| Formula | Symmetry | Case | Theory | Result |
|---|---|---|---|---|
| hexagonal GaN | - | -3% biaxial strain in the (11-20) plane | PBEsol | E_strained − E_unstrained 24.68 meV per atom; average in-plane stress (tensile positive) -11.49 GPa |
| cubic InAs | F-43m, No. 216 | -2% uniaxial strain along [001] | PBEsol | E_strained − E_unstrained 1.490 meV per atom; tension-positive uniaxial stress -0.861 GPa |
| Sr2HfZrO6 | P4/mbm | +2.4% biaxial strain in the (001) plane, other dimensions held | PBE | E_strained − E_unstrained 15.17 meV per atom; average in-plane stress (tensile positive) 7.125 GPa |
| Ge2Si | I-4m2 | +2% biaxial strain in the (001) plane | Tersoff (force field) | E_strained − E_unstrained 8.025 meV per atom; average in-plane stress (tensile positive) 2.890 GPa |